Simulation summary

RbAgS₃, thin (001)-oriented layer, approximately 10 Å thick, indexed in the ordered unit cell, with Te on the outermost S sites | sX-LDA | conduction band minimum below the vacuum level 3.4 eV
tetragonal Pb₂Sn₂SSe₃ (110) surface (space group P4mm, No. 99), t_film = 14.9 Å | HSE06 hybrid DFT | conduction band minimum below the vacuum level 3.5 eV
rhombohedral Hf₃N₄ (10-11) surface (space group R-3m, No. 166), t_film = 14.6 Å | r²SCAN+SOC | conduction band minimum below the vacuum level 4.1 eV
trigonal Ba₂NH (11-20) surface (space group P-3m1, No. 164), t_film = 9.6 Å | DFT-LDA | conduction band minimum below the vacuum level 1.4 eV
RbSr2BiO5 (space group Immm), (100) surface, 6.3 Å film | HSE06 hybrid DFT | conduction band minimum below the vacuum level 2.5 eV
GaAl4N5 (space group I-4), (100) surface, 10.4 Å film | PBEsol+D3(BJ) | conduction band minimum below the vacuum level 5.0 eV
orthorhombic Mg₂MnGaN₄ (010) surface (space group Pmn2₁, No. 31), t_film = 11.4 Å | r2SCAN meta-GGA | conduction band minimum below the vacuum level 3.1 eV
orthorhombic ScInN₂ (010) surface (space group Pmc2₁, No. 26), t_film = 18.3 Å | TASK | conduction band minimum below the vacuum level 2.9 eV